Computed values

zincblende AsGa, Pt_Ga defect, charge -2, spin 1/2, about Cs symmetry, nucleus: As with 4 Ga at 2.45 to 2.47 Å, 6.1 Å from the atom with the most spin, mean of 2 alike by PBEsol on HSE06 geometries → ⁷⁵As nuclear quadrupole coupling constant -12.3 MHz, site spin magnetisation (Voronoi-cell integration) 0.025 electrons